DFT results

* clean (10-10) face of GaN, reaction Mg (adatom) + Ga (top layer) → Mg (top layer) + Ga (adatom) (an adatom's exchange into the top layer), lateral cell area of 1.32 nm²: RPBE//r2SCAN+rVV10 (remark: not checked against measurements) reaction energy ΔE -1.04 eV
* amorphous phase of InGaZnO4 (3 K/ps quench), O atom (neighbours Ga at 1.85 Å (which has 4 O), In at 2.09 Å (6 O), In at 2.20 Å (6 O)), defect-free quenched configuration #4, spectral broadening 1 eV, measured ZnO peak used as the energy calibration standard: r2SCAN with half a core hole (remark: not checked against measurements; a learned potential made the glass) σ_peak (O K-edge absorption, 1st of 5 peaks) 0.93 Mb, X-ray absorption cross-section σ at the 2nd of 5 O K-edge peaks 0.92 Mb, σ_peak (O K-edge XAS, peak 3 of 5) 0.73 Mb, maximum cross-section of the 4th of 5 peaks in the O K-edge absorption spectrum 0.72 Mb, maximum cross-section of the 5th of 5 peaks in the O K-edge absorption spectrum 0.52 Mb
* fcc Ir(110) under a thin melt-quenched TiN layer, layer of 45 atoms per nm², mean of 2 samples, 125 Å² surface cell: PBEsol + Boltzmann transport (remark: the same calculation in r2SCAN missed its lab check; a learned potential made the layer; so thin a layer can crystallize, which makes the result depend on the cell) complement of the specularity parameter, 1 - p (0 for specular scattering) 0.678, direction-averaged (ρ − ρ_bulk)·d per surface of a thick film 4.71 μΩ cm nm, one surface's contribution to (ρ − ρ0)d in a thick film with current along [1-10] 3.79 μΩ cm nm, one surface's contribution to (ρ − ρ0)d in a thick film with current along [001] 5.62 μΩ cm nm
* amorphous phase of In-Ga-Zn-O with 1:2:1 cation stoichiometry, Zn atom (bonded to 4 O at 1.94 to 2.06 Å), pristine, quenched model 2: HSE06 on r2SCAN geometries (remark: such values missed their lab check; a learned potential made the glass) C_Q(⁶⁷Zn) -19.1 MHz